Simulation summary

We ran r2SCAN meta-GGA on YHfZr (P3m1) (remark: without LO-TO splitting) and found that its top optical phonon is 148 cm-1.
We ran PET-OMAD-S (machine-learned potential) on ZnSnSb2 (I-42d) (+3.6% biaxial strain in the (001) plane, other dimensions held) (remark: without LO-TO splitting) and found that its top optical phonon is 178 cm-1.
When InGa5P6 (P31m) is calculated with GFN1-xTB (tight binding) (remark: without LO-TO splitting), the top optical phonon is 347 cm-1.
We ran DFT (PBEsol) on ScCuSnS3 (Ama2) (remark: without LO-TO splitting) and found that its top optical phonon is 305 cm-1.